{"formula": "Cl3 Fe1 Rb1", "sg": "#221", "xc": "DFT (r2SCAN)", "remark": "doubtful: the average over energy may be far from the value at the Fermi level itself, and can even change the other way", "density of electronic states g(E) within roughly 0.4 eV on either side of the Fermi level [states/eV per atom]": 0.832}
{"formula": "V3ZnN2", "sg": "P63/mmc", "case": "on the lattice of Ti3ZnN2", "xc": "DFT (r2SCAN)", "density of electronic states g(E) within roughly 0.4 eV on either side of the Fermi level [states/eV per atom]": 0.896}
{"formula": "VCo4Ga3", "sg": "Cmcm", "case": "at 5 GPa", "xc": "optPBE-vdW", "density of electronic states g(E) within roughly 0.4 eV on either side of the Fermi level [states/eV per atom]": 0.742, "spin polarisation of the electronic states near the Fermi level [%]": 28.78, "maximum local spin moment [μ_B]": 0.515}
{"formula": "Co1 Ni2 Ru1 Si8", "sg": "#166", "case": "external pressure of 12 GPa", "xc": "DFT-PBEsol", "density of electronic states g(E) within roughly 0.4 eV on either side of the Fermi level [states/eV per atom]": 0.242}